At the SevenNet-0 (machine-learned potential) level, NaSeO2F in P2_1/m, No. 11 shows a volume of 16.1 Å³ per atom.

According to MACE-MPA-0 (machine-learned potential), Mg2Sc6O in Fm-3m has a formation energy of -0.67 eV per atom.

According to HSE06+D3, C8H12S4 in P-1, No. 2 (at 1 GPa) has a longest distance from S to its first shell of neighbours of 1.609 Å and a change in volume of -8.626 %.

At the CAM-B3LYP level, zinc-blende gallium(III) nitride in F-43m, No. 216 (-0.8% uniaxial strain along [110]) shows a calculated band gap of 6.08 eV. Experiment gives unstrained GaN (cubic, F-43m) a band gap of 3.3 eV.

At the r2SCAN meta-GGA level, LaAg3O4 in Pm-3n, No. 223 shows a lattice constant a of 6.116 Å, a density of 7.644 g/cm³ and a mean distance to the nearest neighbour of 2.223 Å.

At the PET-MAD-S 1.6 (machine-learned potential) level, Mg4Pd3Cu in Fmmm, No. 69 shows a volume of 15.5 Å³ per atom.

According to DFT-LDA, Ca6In2O in Fm-3m, No. 225 has a density of states within about 0.2 eV of the Fermi level of 1.089 states/eV per atom.

According to r2SCAN meta-GGA, Sr2Bi2O2S3 in C2/m has a lattice constant a of 13.15 Å, a lattice constant b of 3.984 Å, a lattice constant c of 9.524 Å, a density of 5.808 g/cm³, a mean distance to the nearest neighbour of 2.407 Å and a β of the conventional cell of 124.2 °.